First-principles data

Within DFT (PBEsol), the In$_{Ge}$ defect in trigonal Ge (P$\bar{3}$m1, no. 164) ((0001)-oriented, in-plane biaxial strain of -2%, 1 of 36 sites doped) (remark: doubtful: it includes the strain energy of another functional's geometry) is found to have a substitution energy of 0.62 eV.

Within PET-OMAD-S (machine-learned potential), the Ge$_{As}$ defect in trigonal B$_{2}$AlAsSb$_{2}$ (P3m1, no. 156) (on 1 of 4 sublattice sites) is found to have a substitution energy of 1.15 eV.

Within PET-OMAD-S (machine-learned potential), the B$_{C}$ defect (site 2 of 2) in rhombohedral Zr$_{4}$C$_{3}$N (R$\bar{3}$m, no. 166) (on 1 of 12 sublattice sites) is found to have a substitution energy of 1.28 eV.

Within DFT (PBEsol), the Li$_{Zn}$ defect in rhombohedral K$_{4}$ZnAsP (R3m, no. 160) (on 1 of 4 sublattice sites) is found to have a substitution energy of 1.02 eV.

The P$_{S}$ defect in trigonal GeSSe (P3m1, no. 156) (on 1 of 9 sublattice sites) was studied in optB88-vdW (remark: doubtful: it includes the strain energy of another functional's geometry), where its substitution energy equals 1.61 eV.

Ge substituting for As (site 5 of 5) in Ga2Al4PAs5 (P3m1) (1 in 15) was studied in DFT (r2SCAN) (remark: doubtful: it includes the strain energy of another functional's geometry), where its substitution energy equals 2.19 eV.

The Sn$_{Ga}$ defect in rhombohedral InGaZnO$_{4}$ (R3m, no. 160) (on 1 of 4 sublattice sites) was studied in RPBE (remark: doubtful: it includes the strain energy of another functional's geometry), where its substitution energy equals 1.59 eV.

Within rev-vdW-DF2, the Zn$_{In}$ defect in trigonal ordered In$_{0.25}$Ga$_{0.75}$Te (P3m1, no. 156) (on 1 of 4 sublattice sites) (remark: doubtful: it includes the strain energy of another functional's geometry) is found to have a substitution energy of 0.33 eV.

The N$_{O}$ defect (next to 3 Mg and 3 Zn) in monoclinic ordered Mg$_{0.75}$Zn$_{0.25}$O (P2$_{1}$/m, no. 11) (on 1 of 16 sublattice sites) was studied in SevenNet-l3i5 (machine-learned potential), where its substitution energy equals 4.51 eV.

The Ti$_{Ga}$ defect in CuAu-I ordered In$_{0.5}$Ga$_{0.5}$As (P$\bar{4}$m2, no. 115) (on 1 of 8 sublattice sites) was studied in SevenNet-l3i5+D3(BJ) (machine-learned potential), where its substitution energy equals -0.04 eV.

Within DFT (r2SCAN), Se substituting for Cl in zinc-blende CuCl (F-43m) (1 in 16) is found to have a substitution energy of 0.68 eV.

Within RPBE, S substituting for N in ScGaN2 (R-3m) (1 in 14) (remark: doubtful: it includes the strain energy of another functional's geometry) is found to have a substitution energy of 1.77 eV.

Within DFT (r2SCAN), the Bi$_{Sr}$ defect in tetragonal SrHfO$_{3}$ (I4/mcm, no. 140) (on 1 of 8 sublattice sites) is found to have a substitution energy of 6.91 eV.

The S$_{Cl}$ defect (site 3 of 3) in trigonal ordered CuCl$_{0.75}$Br$_{0.25}$ (P3m1, no. 156) (on 1 of 12 sublattice sites) was studied in PBE+D3 (remark: doubtful: it includes the strain energy of another functional's geometry), where its substitution energy equals 0.10 eV.

The Se$_{N}$ defect (site 2 of 8) in monoclinic ordered Ge$_{2.5}$Si$_{0.5}$N$_{4}$ (Pm, no. 6) (on 1 of 16 sublattice sites) was studied in DFT (PBEsol) (remark: doubtful), where its substitution energy equals 3.32 eV.

Within DFT (PBEsol), the Pt$_{Ag}$ defect (site 2 of 2) in orthorhombic Ag$_{3}$In (Cmmm, no. 65) ((110)-oriented, in-plane biaxial strain of +0.5%, 1 of 24 sites doped) is found to have a substitution energy of -0.46 eV.

The Si$_{Sb}$ defect (next to 4 Al) in tetragonal GaAl$_{2}$Sb$_{3}$ (I$\bar{4}$m2, no. 119) (on 1 of 15 sublattice sites) was studied in DFT (PBE) (remark: doubtful: it includes the strain energy of another functional's geometry), where its substitution energy equals 1.10 eV.

Within DFT (PBEsol), the Ge$_{Ga}$ defect in trigonal SrGaAl$_{2}$As (P3m1, no. 156) (on 1 of 6 sublattice sites) is found to have a substitution energy of -0.54 eV.

Within DFT (r2SCAN), I substituting for S (next to 4 Cd) in Cd3Hg2S3Se2 (R3m) (1 in 12) is found to have a substitution energy of 0.91 eV.

The Ge$_{Sn}$ defect in Cs$_{2}$SnI$_{6}$ double perovskite (on 1 of 4 sublattice sites) was studied in DFT (PBE), where its substitution energy equals 1.16 eV.

The As$_{Ge}$ defect (next to 3 Ge and 1 Si) in trigonal ordered Ge$_{2.5}$Si$_{0.5}$C (P3m1, no. 156) (on 1 of 20 sublattice sites) was studied in DFT (LDA) (remark: doubtful: it includes the strain energy of another functional's geometry), where its substitution energy equals 0.44 eV.

As substituting for Ge in SnSiGe2 (P-4m2) (1 in 16) was studied in DFT (r2SCAN), where its substitution energy equals 0.42 eV.

Within PBE+D4, Hg substituting for Ag in AgCuBr2 (R3m) (1 in 7) (remark: doubtful: it includes the strain energy of another functional's geometry) is found to have a substitution energy of 0.16 eV.

Within PBE+D3(BJ), the N$_{S}$ defect in hexagonal TaWS$_{2}$Se$_{2}$ (P$\bar{6}$m2, no. 187) (on 1 of 8 sublattice sites) is found to have a substitution energy of 1.97 eV.

The O$_{H}$ defect in delta-TiH$_{2}$ (on 1 of 16 sublattice sites) was studied in DFT (r2SCAN), where its substitution energy equals -3.58 eV.

Within DFT (r2SCAN), Ni substituting for Mn in rutile MnF2 (P42/mnm) (1 in 8) (remark: doubtful) is found to have a substitution energy of 2.02 eV.

Within DFT (PBE), the As$_{Si}$ defect (next to 1 Si and 3 Sn) in trigonal SnSi$_{2}$ (P$\bar{3}$m1, no. 164) (on 1 of 16 sublattice sites) (remark: doubtful) is found to have a substitution energy of 0.00 eV.

The As$_{C}$ defect (site 2 of 2) in rhombohedral Si$_{2}$CGe (R3m, no. 160) (on 1 of 8 sublattice sites) was studied in DFT (PBEsol), where its substitution energy equals -0.37 eV.

Within DFT (PBE), the Br$_{O}$ defect in monoclinic GeSiN$_{2}$O (Cc, no. 9) (on 1 of 6 sublattice sites) (remark: doubtful: it includes the strain energy of another functional's geometry) is found to have a substitution energy of 5.07 eV.

The Au$_{Ag}$ defect in gamma-CuTi-type ZrAg (on 1 of 16 sublattice sites) was studied in optB86b-vdW (remark: doubtful: it includes the strain energy of another functional's geometry), where its substitution energy equals -0.92 eV.

The C$_{N}$ defect (site 6 of 8) in monoclinic ordered Ge$_{0.5}$Si$_{2.5}$N$_{4}$ (Pm, no. 6) (on 1 of 24 sublattice sites) was studied in r2SCAN+rVV10, where its substitution energy equals 3.55 eV.

Within DFT (r2SCAN), a Rb substitutional on K in perovskite KMgF₃ (Pm-3m) (1 of 7 replaced) is found to have a substitution energy of 0.21 eV.